First-principles data

r2SCAN meta-GGA predicts that PrRuSn in Pnma, No. 62 has a resistivity × MFP, worst axis of 44.2 ×10⁻¹⁶ Ω m².
r2SCAN meta-GGA predicts that Sc4Au5Zn in P4/mmm, No. 123 has a formation energy of -0.75 eV atom⁻¹.